DFT results

Q: What does PBEsol ΔSCF on r2SCAN+rVV10 geometries give for an N atom (in C11H24HfN3, which has no bond to the surface; bonded to H, 2 C and Hf; donating 2 H bonds to O) of reacted HfCp(NMe2)3 (turned into C11H24HfN3 (with H from the slab, with no bond to the surface)) on O-terminated TiN(111) (1 ML of O on the sites of the next N layer, with H on one third of the O atoms) (surface concentration Γ = 0.62 nm⁻²) (remark: its lab check passed, but had no case like this; an idealized termination; other products may be lower; the hole is probably overscreened in this small cell; a charge-transfer final state, so the main line may lie higher)?
A: The E_B(N 1s) (E_F = 0, calibrated to one experimental line) is 401.45 eV and the ΔBE(N 1s) vs. the substrate peak is 4.02 eV.

Task: estimate the optB88-vdW//rev-vdW-DF2 result for Al(acac)Cl2 adsorbed on Al/Cu-terminated η2-CuAl(001) (axes b < c < a) (acac: acetylacetonate) (remark: the same calculation in rev-vdW-DF2 missed its lab check).
Answer: E_ads (negative if bound) -2.60 eV and formation energy relative to Al(s), CH4(g), H2O(g), HCl(g) and H2(g) -1.93 eV